Task: estimate the hybrid DFT (HSE06) result for an O vacancy near the interface of Al2O3 on Ga-terminated GaAs(001) (4.7 Å into the amorphous Al2O3 from interface 2, the lower cation-terminated (001) face of GaAs against Al2O3, at a site bonded to 4 Al) (remark: one site in one model; includes a wider rearrangement of the stack; not converged with the cell's size; a lower structure may be missing; this method missed its lab check).
Answer: +2/0 trap level above the GaAs valence band edge 1.25 eV, trap depth below the GaAs conduction band edge, +2/0 transition 0.00 eV, +2/0 trap level above the valence band edge of amorphous Al2O3 3.98 eV and (+2/0) charge transition level below the CBM of amorphous Al2O3 1.45 eV

Task: estimate the TASK result for an As vacancy near the interface of HfO2 on Ga-terminated GaAs(001) (4.7 Å into the GaAs from interface 1, the upper cation-terminated (001) face of GaAs against HfO2, at a site bonded to 4 Ga) (remark: one site in one model; a metastable level in HSE06; the same calculation in HSE06 missed its lab check).
Answer: +1/0 trap level above the GaAs valence band edge 0.58 eV

Q: What does DFT (r2SCAN) give for a near-interface H interstitial at coherently strained Al0.25Ga0.75As on GaAs(001) (0.1 Å deep in GaAs (interface 1), coordination 1 As + 1 Ga in charge state +1, 1 Ga in charge state -1) (remark: one site in one model; a metastable level in HSE06; the same calculation in HSE06 missed its lab check)?
A: The 0/-1 trap level above the GaAs valence band edge is 0.24 eV.